chalcopyrite copper gallium diselenide, substitutional titanium impurity at the gallium site (TiGa), sublattice concentration 1/8 / DFT (r2SCAN) / unit cell dimension a: 5.604 Å / unit cell dimension c: 11.18 Å / average distance from the dopant site to its 4 nearest neighbors: 2.483 Å / relative change in volume per atom: 0.562 %
HfMoN in No. 129 / DFT (r2SCAN) / unit cell dimension a: 3.179 Å / unit cell dimension c: 7.802 Å / crystallographic density D_x: 12.15 g cm⁻³ / average nearest-neighbor distance: 2.230 Å / minimum atomic pair distance r_min: 2.220 Å
TaIrSi in No. 11, substitutional bismuth impurity at the silicon site (BiSi) (next to 5 Ir and 4 Ta), sublattice concentration 1/12 / DFT (r2SCAN) / unit cell dimension a: 6.420 Å / lattice parameter b: 3.842 Å / unit cell dimension c: 11.04 Å / average distance from the dopant site to its 9 nearest neighbors: 2.739 Å / relative change in volume per atom: 2.714 %
NbW3Se5Te3 in P3m1, P substituting for Se (site 3 of 5), 1 in 15 / r2SCAN+rVV10 / unit cell dimension a: 3.398 Å / unit cell dimension c: 27.08 Å / average distance from the dopant site to its 3 nearest neighbors: 2.420 Å / relative change in volume per atom: -0.813 %
TiNi3Si8 in C2/m, Al substituting for Si (site 2 of 4), 1 in 24 / DFT (r2SCAN) / unit cell dimension a: 6.457 Å / lattice parameter b: 3.729 Å / unit cell dimension c: 13.98 Å / average distance from the dopant site to its 10 nearest neighbors: 2.570 Å / relative change in volume per atom: 0.340 %
Sr2MgIr4Sn3 in No. 115, substitutional aluminum impurity at the tin site (AlSn) (5-fold site), 16.7% Al-doped / DFT (r2SCAN) / unit cell dimension a: 4.416 Å / unit cell dimension c: 10.98 Å / average distance from the dopant site to its 5 nearest neighbors: 2.482 Å / relative change in volume per atom: -1.890 %
CaFeTaO5 in No. 15 / DFT-PBEsol / unit cell dimension a: 6.784 Å / lattice parameter b: 9.085 Å / unit cell dimension c: 7.462 Å
BaYBSe4 in No. 11, substitutional lanthanum impurity at the barium site (LaBa), sublattice concentration 1/8 / DFT (r2SCAN) / unit cell dimension a: 6.509 Å / lattice parameter b: 6.690 Å / unit cell dimension c: 8.492 Å / average distance from the dopant site to its 8 nearest neighbors: 3.228 Å / relative change in volume per atom: -1.242 %
CuAlSTe in I212121, Cd substituting for Al, 1 in 8 / DFT (r2SCAN) / unit cell dimension a: 5.665 Å / lattice parameter b: 5.674 Å / unit cell dimension c: 11.40 Å / average distance from the dopant site to its 4 nearest neighbors: 2.652 Å / relative change in volume per atom: 1.332 %
Mo2Ru4CuAl in No. 166 / DFT (r2SCAN) / unit cell dimension a: 4.279 Å / unit cell dimension c: 20.97 Å
Li2MnF5 in No. 2 / hybrid DFT (HSE06) / unit cell dimension a: 10.04 Å / lattice parameter b: 4.931 Å / unit cell dimension c: 7.472 Å
LaY5N6 in C2/m, Sr substituting for Y (site 2 of 3), 1 in 20 / DFT (r2SCAN) / unit cell dimension a: 6.101 Å / lattice parameter b: 10.57 Å / unit cell dimension c: 6.102 Å / average distance from the dopant site to its 6 nearest neighbors: 2.631 Å / relative change in volume per atom: 0.913 %